Simulation summary

formula & system & functional & remark & result \\
\hline
SiMe3(OH) adsorbed on fluorinated monoclinic HfO2(-111), with 18.3 F per nm² & coverage 0.76 × 10¹⁴ cm⁻², molecular state & HSE06-D3//r²SCAN+rVV10 & not checked against measurements; the surface is metastable, as it has a lower form; a bond of the surface opens & energy of adsorption, negative when adsorption is favorable -1.64 eV \\
hydroxylated α-Al$_2$O$_3$(0001) (15.3 bridging OH per nm²) with adsorbed NF$_2$ & coverage 0.73 × 10¹⁴ cm⁻², molecular state & RPBE-D3//r²SCAN+rVV10 & not checked against measurements & energy of adsorption, negative when adsorption is favorable -0.18 eV \\
N$_2$O/β-Si$_3$N$_4$(0001) with 6.0 OH and 6.0 NH per nm² & coverage 0.67 × 10¹⁴ cm⁻², molecular state & RPBE-D3//r²SCAN+rVV10 & not checked against measurements; the surface is metastable, as it has a lower form & energy of adsorption, negative when adsorption is favorable -0.23 eV \\
acetic acid adsorbed on amorphous SiO2 with 2.1 OSiMe3 and 2.1 OH per nm² & coverage 0.69 × 10¹⁴ cm⁻², molecular state & rev-vdW-DF2//r²SCAN+rVV10 & not checked against measurements; one small patch, and a learned potential made the glass; the surface is metastable, as it has a lower form; at best metastable, as a reacted form is lower in r2SCAN+rVV10 & energy of adsorption, negative when adsorption is favorable -0.68 eV \\
AlCl3 adsorbed on Si(111), with one OH on each top Si atom & coverage 0.87 per nm², intact & ωB97M-V//r²SCAN+rVV10 & not checked against measurements; an idealized termination; counts from the monomer, though the vapour can be largely dimers & energy of adsorption, negative when adsorption is favorable -1.87 eV \\
MoOF on C/Mo(110) at an C precoverage of 8.9 atoms/nm² & in-plane cell area 1.12 nm² & rev-vdW-DF2 & this method missed its lab check on clean surfaces; the surface itself rearranges; the layer rearranges into a higher form than its reference, and a lower one may exist; an adsorbed state may be short-lived; the layer has a lower arrangement that the search missed; may include a further rebuilding of the surface & E$_{ad}$ (negative = bound) -6.53 eV; E$_{ads}$ − E$_{ads}$(clean surface), positive if weaker -0.93 eV \\
TiCl4 adsorbed on bare anatase TiO2(001) & coverage 0.78 per nm², intact & r²SCAN+rVV10 & not checked against measurements; partly dissociated, with a bond stretched by over 18%; the real surface's reconstruction is left out; at best metastable, as a reacted form is lower in r2SCAN+rVV10; a bond of the surface opens & energy of adsorption, negative when adsorption is favorable -3.55 eV \\
Ru(C2H5)Cp(CO)2 adsorbed on Ru(0001) precovered with 3.8 NH per nm² & in-plane cell area 1.59 nm² & rev-vdW-DF2 & this method missed its lab check on clean surfaces & E$_{ad}$ (negative = bound) -2.34 eV; E$_{ads}$ − E$_{ads}$(clean surface), positive if weaker 0.47 eV \\